| crystal | symmetry | case | method | remark | result |
|---|---|---|---|---|---|
| monoclinic C₅Nb₆ | - | uniaxial ε_[100] = +2.4%, ε_⊥ = 0 | PBEsol | - | mean density of states in a window of roughly ±0.4 eV centred on E_F 0.357 states/eV per atom |
| As₄Cu₁₂S₁₃ tennantite | - | - | PBE | - | mean density of states in a window of roughly ±0.4 eV centred on E_F 0.337 states/eV per atom |
| T2-B₂SiV₅ | - | -1.2% [100] uniaxial strain | r²SCAN+rVV10 | - | mean density of states in a window of roughly ±0.4 eV centred on E_F 0.423 states/eV per atom |
| CdO | Fm-3m | - | LDA | doubtful | mean density of states in a window of roughly ±0.4 eV centred on E_F 0.042 states/eV per atom |
| Au12Sn3Sb | Pmm2 | - | r²SCAN | - | mean density of states in a window of roughly ±0.4 eV centred on E_F 0.258 states/eV per atom |
| trigonal Ga₉La₂Sc | P3̄m1 | - | PBEsol | - | mean density of states in a window of roughly ±0.4 eV centred on E_F 0.452 states/eV per atom |
| PdAu | P4/nmm | - | WC | doubtful: the average over energy may be far from the value at the Fermi level itself, and can even change the other way | mean density of states in a window of roughly ±0.4 eV centred on E_F 0.773 states/eV per atom |
| TaW2MoSe8 | Pmm2 | +2% biaxial strain in the (010) plane | GFN1-xTB (tight binding) | - | mean density of states in a window of roughly ±0.4 eV centred on E_F 0.287 states/eV per atom; E(ε) − E(0) 8.422 meV atom⁻¹; half-trace of the in-plane stress tensor (compression negative) 3.450 GPa |